DFT results

r2SCAN meta-GGA run on MnCo2B2 in Cmmm, orthorhombic finished: formation energy per atom = -0.2 eV per atom
HSEsol run on RbPaS3 in Pm-3m, cubic finished: formation energy per atom = -1.7 eV per atom
r²SCAN+U run on CuCoB2O5 in P-1, triclinic finished: formation energy per atom = -1.9 eV per atom
r²SCAN+rVV10 run on AsF3 in P2_13, cubic, nonmagnetic calculation finished: formation energy per atom = -2.3 eV per atom